Relaxed structures from a DFT study of Sc on Si's site at the Si core of the basal 30° Shockley partial in SiC (P63mc)

They can include metastable forms and reference structures, such as a clean host or a free molecule. Learned potentials proposed many of the starting structures, and made any amorphous part.

The defect in the dipole's cell (C448ScSi447, charge +1), relaxed in r2SCAN:
896
Lattice="19.1785 -20.1684 -0.681 18.2296 20.1684 0.7312 0 0 12.3107" pbc="T T T"
C 20.717 -0.31 0.025
Si 11.868 0.266 0.048
Si 17.144 0.312 0.036
Si 20.81 -2.201 0.138
C 15.395 -0.329 0.09
C 17.273 -17.956 0.189
Si 20.838 -17.333 0.192
C 20.888 -15.442 0.246
C 20.891 -5.352 0.241
Si 19.099 -4.729 0.229
C 19.047 -2.833 0.161
C 24.396 -2.79 0.205
Si 15.488 -2.218 0.195
Si 26.179 -2.174 0.185
C 15.554 -15.433 0.284
Si 19.116 -14.808 0.257
C 19.14 -12.913 0.289
C 24.501 -12.927 0.31
Si 15.588 -12.285 0.324
Si 20.926 -12.291 0.289
C 15.591 -10.403 0.324
C 20.93 -10.399 0.299
Si 17.369 -9.771 0.3
Si 22.712 -9.765 0.319
C 17.359 -7.879 0.283
C 22.702 -7.863 0.312
Si 15.58 -7.26 0.298
Si 20.915 -7.246 0.281
C 15.559 -5.375 0.272
Si 13.78 -4.755 0.312
Si 24.462 -4.699 0.276
C 13.74 -2.862 0.277
Si 10.25 -2.317 0.337
C 13.806 -12.901 0.365
C 10.256 -10.391 0.429
C 26.287 -10.404 0.379
Si 12.036 -9.772 0.377
Si 28.071 -9.766 0.444
C 12.032 -7.893 0.357
Si 10.253 -7.284 0.418
Si 26.276 -7.223 0.385
C 10.249 -5.413 0.422
C 26.263 -5.318 0.351
C 28.064 -7.849 0.468
Si 8.479 -4.784 0.496
C 8.487 -2.906 0.535
C 31.692 -5.362 0.594
Si 29.93 -4.692 0.576
Si 5.001 -2.221 0.649
Si 8.668 0.249 0.591
C 3.224 -2.845 0.664
Si 31.794 -2.204 0.723
C 5.076 -0.327 0.747
C 30.087 -2.855 0.788
C 31.866 -0.291 0.84
Si 3.328 0.312 0.775
Si 35.427 0.321 0.834
Si 30.144 0.395 0.887
C 3.427 2.203 0.871
Si 7.051 2.787 0.936
C 8.848 2.115 0.988
C 30.223 2.269 1.039
Si 33.748 2.848 0.958
C 7.09 4.685 0.993
Si 5.304 5.337 0.961
Si 7.112 7.859 1.037
Si 10.698 5.297 1.121
Si 32.025 5.382 1.07
C 10.69 7.212 1.121
Si 28.505 2.951 1.155
C 28.479 4.802 1.173
C 26.708 7.295 1.238
Si 12.472 7.854 1.204
Si 28.486 7.909 1.176
C 12.465 9.756 1.212
Si 24.926 10.402 1.231
C 24.93 12.28 1.225
Si 12.479 12.919 1.244
C 24.994 2.27 1.337
C 12.498 4.684 1.259
C 23.18 4.757 1.331
Si 16.076 5.351 1.33
Si 21.398 5.378 1.349
Si 26.705 5.424 1.251
C 16.053 7.246 1.285
C 21.384 7.266 1.314
Si 17.827 7.877 1.306
Si 23.151 7.901 1.289
C 17.82 9.765 1.293
C 23.15 9.777 1.269
Si 14.251 10.388 1.26
Si 19.597 10.4 1.294
C 14.258 12.287 1.28
C 19.607 12.292 1.3
Si 17.831 12.915 1.308
Si 23.16 12.91 1.271
C 17.859 14.804 1.338
C 23.177 14.791 1.301
Si 16.089 15.437 1.336
Si 21.413 15.431 1.336
C 14.341 2.19 1.425
C 19.706 2.216 1.436
Si 12.523 2.787 1.355
Si 17.914 2.839 1.432
Si 23.208 2.876 1.387
C 17.866 4.726 1.363
C 16.143 17.334 1.398
Si 17.931 17.962 1.414
Si 19.804 0.322 1.544
Si 25.091 0.392 1.479
C 18.006 19.859 1.493
C 18.06 -0.321 1.58
C 23.373 -0.291 1.552
Si 14.451 0.299 1.603
C 19.933 -17.959 1.717
Si 18.172 -17.327 1.736
C 16.39 -2.846 1.733
C 21.717 -2.819 1.703
Si 18.144 -2.21 1.688
Si 23.483 -2.186 1.703
C 12.663 -0.351 1.696
C 18.217 -15.439 1.791
Si 16.451 -14.802 1.823
Si 21.794 -14.816 1.794
C 21.818 -12.917 1.825
Si 18.253 -12.289 1.833
Si 23.606 -12.296 1.847
C 18.258 -10.402 1.838
Si 20.037 -9.769 1.835
C 14.692 -7.881 1.846
C 20.027 -7.873 1.821
Si 18.244 -7.253 1.814
C 18.221 -5.365 1.779
C 23.572 -5.337 1.815
Si 16.437 -4.739 1.792
Si 21.773 -4.72 1.775
C 27.212 -2.74 1.791
Si 12.826 -2.233 1.808
C 16.471 -12.912 1.854
Si 12.925 -12.272 1.915
C 12.926 -10.398 1.907
C 23.607 -10.399 1.864
Si 14.702 -9.77 1.866
Si 25.391 -9.766 1.909
C 25.381 -7.855 1.914
Si 12.912 -7.265 1.883
Si 23.592 -7.236 1.855
C 12.893 -5.379 1.867
Si 11.113 -4.757 1.944
Si 27.189 -4.681 1.887
Si 9.364 -9.772 1.977
C 9.363 -7.899 1.963
Si 7.59 -7.274 2.023
Si 28.964 -7.232 2.029
C 7.599 -5.401 2.046
C 28.971 -5.331 2.049
C 11.066 -2.832 1.951
Si 5.84 -4.749 2.105
Si 7.667 -2.258 2.117
Si 29.069 -2.188 2.145
Si 32.596 -4.718 2.157
C 5.879 -2.856 2.163
C 32.687 -2.82 2.25
Si 2.354 -2.209 2.214
C 7.828 -0.367 2.195
Si 34.461 -2.202 2.276
C 2.423 -0.314 2.292
Si 0.671 0.319 2.314
Si 6.027 0.287 2.276
C 29.17 -0.266 2.382
C 34.524 -0.302 2.363
Si 32.768 0.336 2.391
C 6.127 2.175 2.443
Si 4.346 2.819 2.427
C 32.851 2.225 2.496
C 4.395 4.713 2.484
Si 9.781 2.727 2.619
Si 31.113 2.884 2.571
C 9.792 4.646 2.624
C 31.129 4.762 2.619
Si 8.001 5.309 2.557
C 8.008 7.221 2.581
Si 9.792 7.849 2.649
C 27.594 2.336 2.718
Si 29.373 5.42 2.698
C 29.374 7.292 2.705
C 9.786 9.756 2.674
Si 11.57 10.392 2.743
Si 27.614 0.538 2.763
C 25.824 4.793 2.812
Si 13.394 5.33 2.8
C 13.376 7.232 2.759
C 24.043 7.283 2.827
Si 15.154 7.867 2.811
Si 25.815 7.908 2.783
C 15.145 9.759 2.806
C 20.487 9.771 2.832
C 25.815 9.777 2.762
Si 16.926 10.394 2.829
Si 22.262 10.405 2.812
C 11.57 12.3 2.768
C 16.935 12.29 2.842
C 22.27 12.291 2.813
Si 15.157 12.914 2.828
Si 20.497 12.915 2.84
C 11.608 2.136 2.897
C 22.353 2.233 2.944
Si 25.821 2.933 2.854
C 15.191 4.714 2.87
C 20.526 4.737 2.9
Si 18.742 5.363 2.895
Si 24.046 5.404 2.855
C 18.721 7.256 2.853
Si 20.491 7.887 2.85
C 15.188 14.806 2.861
C 20.521 14.801 2.87
Si 18.755 15.436 2.887
C 18.803 17.33 2.944
C 17.038 2.206 2.98
Si 15.237 2.825 2.953
Si 20.569 2.851 2.962
C 15.403 -0.334 3.134
C 20.701 -0.311 3.1
C 26.039 -0.268 3.069
Si 17.147 0.311 3.093
Si 22.442 0.34 3.064
C 19.042 -2.834 3.242
Si 20.802 -2.201 3.218
C 17.274 -17.955 3.267
Si 20.84 -17.333 3.268
C 20.889 -15.442 3.323
Si 19.117 -14.808 3.334
C 15.56 -5.376 3.346
C 20.888 -5.355 3.318
Si 19.097 -4.73 3.308
Si 24.47 -4.704 3.35
C 13.74 -2.867 3.333
C 24.442 -2.794 3.262
Si 15.487 -2.222 3.259
Si 26.234 -2.17 3.284
Si 11.792 0.256 3.297
C 15.555 -15.431 3.362
C 13.807 -12.899 3.443
C 19.14 -12.913 3.366
C 24.499 -12.926 3.388
Si 15.588 -12.284 3.401
Si 20.926 -12.291 3.366
C 15.591 -10.402 3.399
C 20.929 -10.4 3.376
Si 17.369 -9.771 3.377
Si 22.711 -9.768 3.396
C 12.033 -7.892 3.434
C 17.359 -7.879 3.358
C 22.7 -7.866 3.389
Si 15.58 -7.261 3.375
Si 20.913 -7.248 3.358
C 26.277 -5.306 3.424
Si 13.78 -4.757 3.384
C 10.256 -10.39 3.507
C 26.286 -10.408 3.457
Si 12.036 -9.772 3.453
Si 28.069 -9.773 3.524
C 28.063 -7.862 3.548
Si 10.253 -7.285 3.486
Si 26.281 -7.222 3.461
C 10.248 -5.416 3.492
Si 8.477 -4.789 3.585
Si 29.89 -4.696 3.616
C 8.475 -2.917 3.646
Si 10.229 -2.315 3.598
C 31.672 -5.342 3.668
C 3.226 -2.844 3.735
C 29.93 -2.784 3.708
Si 5.004 -2.221 3.718
Si 31.757 -2.195 3.769
C 5.085 -0.327 3.791
Si 3.333 0.312 3.832
Si 8.595 0.263 3.841
C 31.839 -0.29 3.91
Si 35.428 0.324 3.911
C 3.43 2.202 3.945
Si 30.108 0.38 4.004
Si 7.037 2.802 4.021
Si 33.749 2.851 4.037
Si 5.3 5.341 4.04
C 8.813 2.139 4.085
C 30.202 2.256 4.106
C 7.082 4.694 4.073
Si 32.025 5.384 4.15
Si 7.111 7.857 4.114
C 10.219 -0.506 4.161
C 28.48 4.805 4.248
Si 10.7 5.297 4.195
C 10.691 7.212 4.197
Si 28.482 2.948 4.256
C 12.504 4.689 4.33
Si 26.706 5.424 4.331
C 26.708 7.296 4.316
Si 12.473 7.853 4.282
Si 28.486 7.91 4.254
C 12.465 9.753 4.291
C 23.15 9.777 4.346
Si 14.248 10.391 4.338
Si 24.926 10.403 4.308
C 24.931 12.282 4.301
Si 12.471 12.926 4.321
Si 23.16 12.91 4.346
C 24.986 2.258 4.413
Si 12.537 2.797 4.427
C 17.864 4.725 4.441
C 23.179 4.756 4.409
Si 16.074 5.349 4.408
Si 21.398 5.377 4.427
C 16.052 7.245 4.362
C 21.384 7.266 4.391
Si 17.826 7.877 4.384
Si 23.151 7.901 4.367
C 17.819 9.765 4.371
Si 19.597 10.4 4.372
C 14.253 12.293 4.357
C 19.606 12.292 4.378
Si 17.831 12.915 4.386
C 17.86 14.804 4.417
C 23.178 14.792 4.374
Si 16.091 15.438 4.415
Si 21.414 15.432 4.411
C 14.358 2.192 4.497
C 19.702 2.216 4.516
Si 17.911 2.837 4.511
Si 23.209 2.872 4.464
C 16.156 17.334 4.483
Si 17.938 17.963 4.497
C 23.345 -0.295 4.609
Si 19.792 0.321 4.622
Si 25.069 0.368 4.559
C 18.006 19.86 4.572
C 18.04 -0.32 4.659
Si 14.537 0.298 4.665
C 19.937 -17.96 4.794
Si 18.174 -17.328 4.813
Si 21.774 -4.723 4.848
C 16.376 -2.843 4.811
C 21.724 -2.824 4.77
Si 18.133 -2.21 4.765
Si 23.493 -2.187 4.766
C 12.848 -0.366 4.753
C 18.218 -15.439 4.868
Si 16.452 -14.802 4.9
Si 21.791 -14.812 4.873
C 16.47 -12.91 4.931
C 21.816 -12.915 4.903
Si 18.253 -12.289 4.91
Si 23.606 -12.297 4.925
C 18.257 -10.402 4.915
C 23.607 -10.4 4.942
Si 14.707 -9.775 4.944
Si 20.036 -9.77 4.913
C 14.704 -7.893 4.924
C 20.024 -7.874 4.898
Si 18.242 -7.254 4.892
Si 23.592 -7.239 4.93
C 12.926 -5.418 4.945
C 18.216 -5.365 4.856
C 23.574 -5.34 4.886
Si 16.431 -4.738 4.87
C 27.188 -2.739 4.89
Si 12.872 -2.26 4.882
Si 12.926 -12.269 4.992
C 12.927 -10.395 4.985
Si 25.391 -9.767 4.985
C 9.366 -7.891 5.042
C 25.382 -7.854 4.988
Si 12.929 -7.285 4.961
Si 11.153 -4.837 5.018
Si 27.184 -4.674 4.973
C 11.167 -3.008 5.021
Si 9.366 -9.768 5.055
Si 7.589 -7.276 5.103
Si 28.963 -7.231 5.104
C 7.592 -5.405 5.126
C 28.97 -5.323 5.118
Si 5.831 -4.755 5.184
Si 32.586 -4.722 5.232
C 5.846 -2.87 5.242
Si 7.604 -2.25 5.199
Si 29.018 -2.157 5.215
C 32.643 -2.823 5.299
Si 2.364 -2.209 5.292
Si 34.444 -2.203 5.339
C 7.616 -0.357 5.295
C 2.442 -0.313 5.367
C 34.521 -0.305 5.431
Si 0.681 0.318 5.39
Si 5.931 0.303 5.367
C 29.146 -0.255 5.492
Si 32.77 0.333 5.464
C 6.102 2.188 5.523
Si 4.335 2.831 5.507
C 32.848 2.223 5.568
Si 31.105 2.873 5.645
C 4.388 4.72 5.563
Si 8.003 5.309 5.634
Si 9.8 2.74 5.686
C 9.798 4.652 5.701
C 31.127 4.756 5.692
C 8.008 7.219 5.659
Si 9.793 7.846 5.727
C 27.585 2.374 5.79
Si 29.375 5.426 5.771
C 13.374 7.229 5.838
C 29.376 7.296 5.78
C 9.787 9.752 5.752
C 25.816 9.78 5.839
Si 11.569 10.392 5.82
C 11.569 12.301 5.845
C 10.245 -0.515 5.9
Si 25.829 2.936 5.919
C 25.819 4.799 5.888
Si 13.392 5.326 5.881
Si 24.046 5.406 5.932
C 18.722 7.255 5.93
C 24.042 7.286 5.904
Si 15.153 7.866 5.889
Si 20.492 7.887 5.928
Si 25.815 7.909 5.86
C 15.144 9.759 5.883
C 20.487 9.771 5.91
Si 16.925 10.395 5.907
Si 22.262 10.405 5.89
C 16.933 12.291 5.919
C 22.271 12.292 5.89
Si 15.154 12.916 5.906
Si 20.499 12.916 5.917
C 15.182 14.809 5.936
C 20.524 14.802 5.947
C 11.639 2.154 5.957
C 22.355 2.23 6.022
Si 15.234 2.824 6.034
Si 20.571 2.85 6.04
C 15.19 4.713 5.95
C 20.527 4.736 5.978
Si 18.743 5.362 5.972
Si 18.758 15.436 5.964
C 18.813 17.331 6.022
C 25.942 -0.288 6.081
Si 22.44 0.335 6.134
Si 27.58 0.553 6.145
C 17.036 2.206 6.063
C 15.396 -0.33 6.246
C 20.699 -0.313 6.175
Si 11.869 0.266 6.204
Si 17.144 0.312 6.192
C 17.273 -17.956 6.341
Si 20.838 -17.333 6.348
C 19.039 -2.835 6.312
C 24.417 -2.805 6.336
Si 20.799 -2.205 6.286
C 15.554 -15.432 6.438
C 20.888 -15.443 6.402
Si 19.116 -14.808 6.413
C 19.14 -12.914 6.444
Si 20.925 -12.291 6.444
C 17.359 -7.879 6.438
Si 20.912 -7.249 6.434
C 15.559 -5.375 6.427
C 20.886 -5.358 6.392
Si 19.096 -4.731 6.382
Si 24.462 -4.707 6.425
C 13.74 -2.862 6.432
Si 15.487 -2.219 6.35
Si 26.197 -2.158 6.355
C 13.806 -12.899 6.519
C 24.501 -12.929 6.466
Si 15.587 -12.284 6.479
C 15.591 -10.402 6.48
C 20.929 -10.4 6.455
C 26.286 -10.41 6.533
Si 12.037 -9.771 6.532
Si 17.369 -9.771 6.456
Si 22.711 -9.768 6.474
C 12.033 -7.892 6.512
C 22.699 -7.867 6.465
Si 15.58 -7.26 6.454
Si 26.279 -7.224 6.537
C 26.27 -5.309 6.499
Si 13.779 -4.755 6.468
Si 10.25 -2.317 6.493
C 10.257 -10.39 6.585
Si 28.069 -9.774 6.6
C 28.061 -7.864 6.622
Si 10.253 -7.284 6.574
C 10.249 -5.413 6.578
C 31.673 -5.347 6.746
Si 8.48 -4.784 6.652
Si 29.891 -4.702 6.685
C 8.488 -2.906 6.691
C 29.931 -2.797 6.721
Si 8.668 0.248 6.747
C 3.226 -2.845 6.821
Si 5.002 -2.221 6.805
Si 31.758 -2.2 6.84
C 5.076 -0.327 6.903
Si 3.328 0.312 6.931
C 31.876 -0.298 6.983
Si 35.426 0.322 6.985
C 3.427 2.202 7.027
Si 30.146 0.347 7.063
C 8.848 2.115 7.144
Si 7.051 2.787 7.092
Si 33.748 2.848 7.112
C 7.091 4.684 7.149
Si 5.304 5.336 7.117
C 30.203 2.245 7.179
Si 32.024 5.384 7.223
Si 7.111 7.856 7.191
Si 28.485 2.975 7.307
C 28.49 4.827 7.325
Si 10.698 5.297 7.276
C 10.69 7.212 7.277
Si 28.487 7.909 7.331
C 12.498 4.684 7.414
Si 26.709 5.426 7.404
C 16.053 7.246 7.439
C 26.708 7.298 7.393
Si 12.472 7.853 7.36
Si 23.152 7.9 7.445
C 12.465 9.753 7.368
C 17.819 9.765 7.448
C 23.15 9.777 7.424
Si 14.249 10.39 7.416
Si 19.597 10.4 7.449
Si 24.926 10.402 7.386
C 14.254 12.292 7.435
C 24.93 12.28 7.38
Si 12.472 12.923 7.4
Si 23.16 12.91 7.426
C 24.996 2.252 7.488
Si 12.524 2.787 7.511
Si 23.217 2.868 7.54
C 17.866 4.726 7.518
C 23.181 4.753 7.487
Si 16.076 5.35 7.485
Si 21.4 5.375 7.505
C 21.384 7.265 7.469
Si 17.827 7.877 7.462
C 19.606 12.292 7.455
Si 17.83 12.915 7.463
C 17.859 14.804 7.492
C 23.177 14.791 7.456
Si 16.089 15.438 7.49
Si 21.414 15.431 7.492
C 16.149 17.334 7.546
Si 25.061 0.354 7.62
C 14.341 2.19 7.581
C 19.706 2.215 7.594
Si 17.915 2.838 7.589
Si 17.934 17.963 7.566
C 18.005 19.86 7.644
C 18.06 -0.322 7.738
C 23.335 -0.3 7.696
Si 19.805 0.321 7.702
C 21.701 -2.826 7.84
Si 18.143 -2.211 7.843
Si 23.463 -2.193 7.831
Si 14.452 0.299 7.759
C 19.933 -17.959 7.872
Si 18.171 -17.329 7.891
C 18.216 -15.439 7.946
C 18.221 -5.365 7.935
Si 16.437 -4.739 7.948
Si 21.768 -4.724 7.923
C 16.389 -2.846 7.889
C 12.664 -0.351 7.852
Si 16.45 -14.803 7.977
Si 21.794 -14.816 7.95
C 16.47 -12.912 8.009
C 21.817 -12.918 7.981
Si 18.253 -12.289 7.988
Si 23.605 -12.297 8.002
C 18.258 -10.402 7.993
C 23.606 -10.401 8.019
Si 14.703 -9.769 8.022
Si 20.037 -9.769 7.991
C 14.693 -7.88 8.002
C 20.027 -7.873 7.977
Si 12.912 -7.264 8.039
Si 18.245 -7.253 7.97
Si 23.59 -7.241 8.006
C 12.893 -5.379 8.023
C 23.565 -5.345 7.96
Si 27.182 -4.674 8.044
C 27.185 -2.731 7.957
Si 12.827 -2.233 7.964
Si 12.926 -12.27 8.07
C 12.927 -10.396 8.062
Si 9.364 -9.773 8.133
Si 25.39 -9.769 8.061
C 9.363 -7.899 8.119
C 25.379 -7.862 8.061
Si 11.113 -4.757 8.1
C 11.067 -2.832 8.107
Si 7.59 -7.275 8.179
Si 28.961 -7.234 8.176
C 7.599 -5.401 8.201
C 28.965 -5.337 8.182
Si 5.84 -4.749 8.261
Si 32.591 -4.724 8.31
C 5.879 -2.856 8.319
Si 7.667 -2.258 8.272
Si 29.06 -2.19 8.271
C 32.671 -2.825 8.363
Si 2.353 -2.209 8.369
Si 34.453 -2.204 8.41
C 7.828 -0.367 8.35
C 2.421 -0.314 8.446
Si 6.027 0.287 8.431
C 34.53 -0.306 8.512
Si 0.669 0.318 8.468
Si 32.777 0.327 8.546
Si 27.637 0.536 8.529
C 29.272 -0.302 8.605
C 6.127 2.175 8.598
C 32.852 2.22 8.644
Si 4.346 2.819 8.583
C 4.395 4.712 8.64
Si 31.11 2.876 8.711
Si 8.001 5.308 8.712
C 8.008 7.22 8.736
Si 9.781 2.727 8.774
C 9.792 4.645 8.78
C 31.13 4.76 8.766
Si 9.792 7.849 8.806
C 9.786 9.756 8.831
C 27.62 2.362 8.872
Si 29.377 5.426 8.85
C 13.376 7.232 8.915
C 29.376 7.297 8.863
Si 25.816 7.907 8.937
C 25.816 9.777 8.917
Si 11.569 10.391 8.897
C 11.569 12.298 8.922
Si 25.852 2.925 8.99
C 15.191 4.714 9.025
C 25.828 4.792 8.962
Si 13.395 5.33 8.955
Si 18.743 5.362 9.05
Si 24.051 5.401 9.008
C 18.722 7.255 9.008
C 24.043 7.282 8.982
Si 15.154 7.866 8.966
Si 20.492 7.887 9.005
C 15.145 9.758 8.96
C 20.487 9.77 8.987
Si 16.926 10.394 8.984
Si 22.262 10.404 8.967
C 16.936 12.29 8.996
C 22.27 12.29 8.968
Si 15.156 12.913 8.984
Si 20.497 12.915 8.995
C 15.187 14.805 9.012
C 20.521 14.801 9.025
Si 18.754 15.436 9.041
C 11.608 2.136 9.053
C 17.038 2.206 9.137
C 22.359 2.229 9.1
Si 15.238 2.825 9.109
Si 20.573 2.849 9.118
C 20.528 4.735 9.056
C 18.802 17.33 9.098
C 26.049 -0.257 9.18
Si 22.451 0.336 9.22
C 15.405 -0.334 9.291
C 20.708 -0.312 9.264
Si 17.149 0.311 9.251
C 17.273 -17.957 9.421
Si 20.839 -17.333 9.424
C 19.043 -2.834 9.396
C 24.378 -2.796 9.378
Si 15.489 -2.222 9.416
Si 20.804 -2.204 9.369
Si 26.158 -2.166 9.41
C 15.554 -15.433 9.516
C 20.888 -15.443 9.479
Si 19.116 -14.809 9.49
C 19.14 -12.914 9.522
C 24.499 -12.925 9.543
Si 20.926 -12.291 9.521
C 20.93 -10.399 9.532
Si 17.369 -9.771 9.533
C 17.36 -7.879 9.515
C 22.701 -7.865 9.545
Si 15.581 -7.26 9.531
Si 20.914 -7.247 9.514
C 15.561 -5.376 9.502
C 20.889 -5.354 9.474
Si 13.781 -4.757 9.54
Si 19.098 -4.73 9.463
Si 24.457 -4.7 9.491
C 13.741 -2.867 9.489
Si 11.792 0.256 9.452
C 13.806 -12.901 9.598
Si 15.587 -12.285 9.556
C 15.591 -10.403 9.554
C 26.287 -10.404 9.612
Si 12.037 -9.772 9.608
Si 22.712 -9.767 9.552
C 12.033 -7.893 9.59
Si 10.253 -7.285 9.642
Si 26.275 -7.229 9.606
C 10.248 -5.416 9.648
C 26.257 -5.332 9.555
C 10.257 -10.391 9.664
Si 28.071 -9.766 9.681
C 28.064 -7.849 9.705
Si 8.477 -4.79 9.74
Si 29.918 -4.718 9.731
C 30.04 -2.889 9.66
C 31.69 -5.372 9.824
C 8.475 -2.917 9.802
Si 10.229 -2.315 9.754
C 3.224 -2.844 9.891
Si 5.003 -2.221 9.874
Si 31.764 -2.211 9.902
C 5.084 -0.327 9.946
Si 3.331 0.312 9.987
Si 8.595 0.263 9.996
C 31.881 -0.301 10.072
Si 35.427 0.32 10.067
Si 30.153 0.363 10.134
C 3.429 2.202 10.101
C 8.813 2.139 10.24
C 30.227 2.257 10.249
Si 7.037 2.803 10.177
Si 33.747 2.847 10.19
C 7.082 4.695 10.228
Si 5.301 5.342 10.195
C 10.219 -0.506 10.316
Si 32.025 5.382 10.3
Si 7.112 7.859 10.27
Si 28.507 2.946 10.371
C 28.487 4.806 10.406
Si 10.7 5.297 10.351
C 10.691 7.212 10.353
Si 12.473 7.854 10.438
Si 28.487 7.909 10.411
C 12.465 9.755 10.447
C 12.503 4.689 10.485
Si 26.711 5.421 10.48
C 16.053 7.244 10.517
C 21.384 7.265 10.546
C 26.709 7.295 10.47
Si 17.827 7.876 10.539
Si 23.152 7.9 10.521
C 17.819 9.764 10.526
C 23.15 9.777 10.502
Si 14.251 10.387 10.494
Si 19.597 10.4 10.527
Si 24.926 10.402 10.463
C 14.26 12.284 10.513
C 19.607 12.292 10.533
C 24.931 12.281 10.457
Si 12.48 12.914 10.477
Si 17.831 12.914 10.541
Si 23.16 12.91 10.502
C 23.177 14.792 10.529
C 25.002 2.269 10.563
Si 12.537 2.797 10.582
Si 23.217 2.873 10.615
C 17.865 4.725 10.596
C 23.182 4.755 10.563
Si 16.074 5.349 10.563
Si 21.4 5.377 10.581
C 17.859 14.804 10.571
Si 16.088 15.436 10.568
Si 21.413 15.432 10.567
C 16.143 17.333 10.628
Si 17.93 17.962 10.648
Si 25.116 0.39 10.675
C 14.358 2.192 10.653
C 19.705 2.215 10.671
Si 17.913 2.836 10.667
C 18.006 19.859 10.727
C 18.045 -0.32 10.818
C 23.388 -0.293 10.78
Si 14.536 0.298 10.821
Si 19.799 0.32 10.782
C 21.722 -2.819 10.928
Si 18.138 -2.209 10.923
Si 23.491 -2.191 10.915
C 12.848 -0.366 10.908
C 19.936 -17.96 10.95
Si 18.172 -17.329 10.969
C 18.217 -15.44 11.024
Si 21.791 -14.812 11.028
Si 18.243 -7.253 11.048
C 18.218 -5.364 11.013
C 23.575 -5.333 11.043
Si 16.432 -4.737 11.027
Si 21.776 -4.719 11.004
C 16.38 -2.842 10.968
C 26.916 -2.816 10.971
Si 12.872 -2.26 11.038
Si 16.451 -14.803 11.055
C 16.47 -12.911 11.087
C 21.816 -12.915 11.059
Si 12.925 -12.272 11.148
Si 18.253 -12.289 11.066
Si 23.606 -12.296 11.081
C 12.927 -10.397 11.14
C 18.258 -10.401 11.071
C 23.607 -10.399 11.098
Si 14.707 -9.776 11.099
Si 20.037 -9.769 11.068
Si 25.391 -9.765 11.141
C 14.704 -7.894 11.079
C 20.026 -7.872 11.055
C 25.382 -7.854 11.143
Si 12.929 -7.285 11.117
Si 23.594 -7.234 11.086
C 12.927 -5.419 11.1
Si 27.116 -4.672 11.103
Si 9.365 -9.768 11.211
C 9.365 -7.891 11.197
Si 11.153 -4.837 11.174
C 11.167 -3.008 11.176
Si 7.589 -7.276 11.258
Si 28.96 -7.198 11.263
C 7.591 -5.405 11.281
C 28.964 -5.259 11.275
Si 5.83 -4.755 11.339
Si 32.59 -4.729 11.387
C 5.846 -2.87 11.398
Si 7.603 -2.25 11.354
Sc 28.966 -2.296 11.379
Si 2.36 -2.209 11.447
C 32.646 -2.829 11.456
Si 34.442 -2.207 11.494
C 7.616 -0.357 11.45
C 2.441 -0.313 11.523
Si 0.679 0.317 11.546
Si 5.93 0.303 11.522
C 34.529 -0.308 11.595
Si 32.779 0.325 11.622
C 29.224 -0.14 11.661
C 6.102 2.189 11.678
C 32.854 2.219 11.726
Si 4.335 2.832 11.663
C 4.388 4.72 11.718
Si 9.8 2.741 11.842
Si 31.115 2.877 11.79
C 31.13 4.758 11.847
Si 8.003 5.31 11.789
C 8.008 7.222 11.814
Si 27.638 0.563 11.936
C 27.587 2.361 11.945
C 9.797 4.653 11.856
Si 29.375 5.419 11.926
C 29.375 7.291 11.94
Si 9.793 7.849 11.883
C 9.786 9.756 11.908
C 25.822 4.8 12.043
Si 13.392 5.327 12.036
C 13.374 7.229 11.993
Si 15.154 7.864 12.044
Si 25.816 7.908 12.014
C 15.146 9.756 12.039
C 25.817 9.779 11.995
Si 11.566 10.397 11.975
Si 22.262 10.405 12.045
C 11.564 12.309 12.001
C 22.271 12.292 12.045
C 10.245 -0.515 12.055
C 11.638 2.155 12.112
Si 25.823 2.944 12.075
C 15.19 4.713 12.106
C 20.529 4.736 12.133
Si 18.743 5.362 12.127
Si 24.045 5.407 12.086
C 18.722 7.255 12.085
C 24.042 7.285 12.059
Si 20.492 7.887 12.082
C 20.487 9.771 12.065
Si 16.926 10.393 12.062
C 16.936 12.289 12.075
Si 15.157 12.912 12.061
Si 20.498 12.916 12.072
C 15.187 14.805 12.092
C 20.523 14.802 12.102
Si 18.755 15.436 12.119
C 17.035 2.206 12.218
C 22.362 2.231 12.176
Si 15.234 2.824 12.189
Si 20.573 2.849 12.194
C 18.805 17.331 12.176
C 26.061 -0.254 12.306
Si 22.463 0.339 12.294
